Calculations on FeNi4 (C2/m, no. 12) with EAM (force field) (remark: without LO-TO splitting) yield a highest optical phonon frequency at Γ of 404 cm⁻¹.
Calculations on the (11-20) surface of ordered Cd0.5Zn0.5O (R3m, no. 160) (film 8.4 angstroms in thickness) with PBEsol yield a surface energy σ of 0.76 J m⁻².